Calculated properties

Ag2GeS2Se in No. 36, (100) surface, 5.9 Å film
functional: r²SCAN+D3(BJ)
electron affinity χ: 4.0 eV

ordered Sc0.5In0.375Al0.125N in No. 6, neutral Al-on-In antisite (site 2 of 3), 32-atom cell, from the pure elements
functional: LDA
remark: doubtful: it includes the strain energy of another functional's geometry
ΔE_f: -2.2 eV

YMnFeSi2 in No. 119, (100) surface, 5.8 Å film
functional: HSE
computed band gap: 0.0 eV

TiPd7 in No. 139, (100) surface, 5.8 Å film
functional: PET-OMAD-S (machine-learned potential)
surface energy per unit area: 1.9 J/m2

CeRuSiH in No. 129, (101) surface, 10.7 Å film
functional: GGA-PBEsol
surface energy per unit area: 2.0 J/m2

Cs4HF3 in No. 221, Cl atom occupying a F lattice site, 1 in 12
functional: r²SCAN
substitution energy: 1.6 eV

Ni2MnGa in No. 139, (100) surface, 7.5 Å film
functional: WC
workfunction: 4.3 eV

Nb3Zn in No. 223, neutral Zn-on-Nb antisite, 32-atom cell
functional: r²SCAN+SOC
average DOS within approximately ±0.4 eV of the Fermi level: 1.050 states/eV per atom

Na3Li2SbO5 in No. 8
functional: PBEsol+D3
computed band gap: 2.3 eV

FeCu2Al2In2 in No. 22
functional: TM
magnetization M: 0.2 μ_B/atom

SrHgSn in No. 186, (11-20) surface, 4.9 Å film
functional: GGA-PBEsol
electron affinity χ: 3.1 eV

Co2AgSn4 in No. 166, (10-11) surface, 3.6 Å film
functional: GGA-PBEsol
remark: doubtful
average DOS within approximately ±0.2 eV of the Fermi level: 0.867 states/eV per atom

MnAl6Si2 in No. 189, (10-10) surface, 11.8 Å film
functional: GGA-PBEsol
surface energy per unit area: 1.1 J/m2

CdSnO2 in No. 11, In atom occupying a Sn lattice site (site 1 of 2), 1 in 8
functional: r²SCAN+D3(BJ)
lattice constant a: 6.052 angstrom
b lattice parameter: 5.641 angstrom
unit-cell parameter c: 7.714 angstrom
mean dopant-site bond length (CN = 4): 2.197 angstrom
volume change per atom: 0.247 %

In2SnMoO8 in No. 65, neutral Mo-on-In antisite, 24-atom cell, from the pure elements
functional: GGA-PBEsol
remark: doubtful
ΔE_f: -0.9 eV

ordered W5Ge0.5Si2.5 in No. 5, Al atom occupying a Si lattice site (next to 2 Ge and 8 W), 1 in 10
functional: HISS
average DOS within approximately ±0.4 eV of the Fermi level: 0.386 states/eV per atom

YV6Sn6 in No. 191, Sb atom occupying a Sn lattice site (6-fold site), 1 in 18
functional: HSE
average DOS within approximately ±0.4 eV of the Fermi level: 0.379 states/eV per atom

Sr2PtZn3Ga4 in No. 115
functional: r²SCAN
average DOS within approximately ±0.4 eV of the Fermi level: 0.412 states/eV per atom

TiO2 in P63/mmc
functional: evGW0@r²SCAN
computed band gap: 6.5 eV
observed: TiO2 (phase not stated): band gap = 3.2 eV (pure)

RuN2 in Pnnm, Zn substituting for Ru, 1 in 8
functional: r²SCAN
average DOS within approximately ±0.4 eV of the Fermi level: 0.357 states/eV per atom

SrPtAl2 in No. 166
functional: MACE-MPA-0 (machine-learned potential)
volume: 23 Å³ per atom

Zn2SnSi2O8 in No. 12, neutral vacant Si site, 26-atom cell
functional: HISS
total spin moment m_s of the cell: 4 μ_B
largest atomic spin magnetic moment: 0.864 μ_B

Pd5Au3 in Cmmm
functional: EAM (force field)
volume: 16 Å³ per atom

VWGeSi3 in No. 99, (110) surface, 6.8 Å film
functional: r²SCAN+SOC
average DOS within approximately ±0.2 eV of the Fermi level: 0.778 states/eV per atom

ScTi2Ir9 in No. 123, neutral Ti-on-Sc antisite, 48-atom cell
functional: GGA-PBEsol
average DOS within approximately ±0.4 eV of the Fermi level: 0.813 states/eV per atom

NiAg2Al5 in No. 160, (11-20) surface, 5.7 Å film
functional: r²SCAN
remark: doubtful: the cells may differ in a second way, such as a distortion that only some of them made, so their differences needn't come from the stated change
average DOS within approximately ±0.2 eV of the Fermi level: 0.469 states/eV per atom

W5Mo7 in No. 12, (100) surface, 20.0 Å film
functional: HSE12
remark: doubtful: it includes the strain energy of another functional's geometry
surface energy per unit area: 3.6 J/m2

Cu2CdSnS2Se2 in Fmm2, Bi substituting for Sn, 1 in 4
functional: rMS-RPBEl
remark: doubtful: it includes the strain energy of another functional's geometry
substitution energy: 1.0 eV

CsSnS3 in P-1
functional: HISS
computed band gap: 3.4 eV
observed: band gap = 2.44 eV (triclinic)

Hf3Au2Al in No. 227, Cu atom occupying an Au lattice site, 1 in 8
functional: GGA-PBEsol
substitution energy: 0.6 eV

YAgSe2 in No. 164, (11-20) surface, 4.0 Å film
functional: HISS
computed band gap: 2.7 eV

Be12Nb in No. 139, neutral vacant Be site (10-fold site), 52-atom cell, Nb-rich
functional: MS-PBEl
remark: doubtful: it includes the strain energy of another functional's geometry
ΔE_f: 1.6 eV